First-principles data

crystal & case & method & remark & net Bader charge per area of the lower VSi2 [e/nm²] & net Bader charge per area of the TiN [e/nm²] & net Bader charge per area of the upper VSi2 [e/nm²] \\
\hline
the C40 VSi2(0001) / 7 atomic planes of N-terminated rock-salt TiN(111) / C40 VSi2(0001) junction & listed from the bottom up, matched at 3:7:3 surface cells, strained by up to 0.6%, each crystal's close-packed rows turned from the last one's by 18° then 18° & r2SCAN & an idealized interface; a lower structure may exist & 15.4 & -29.6 & 14.2 \\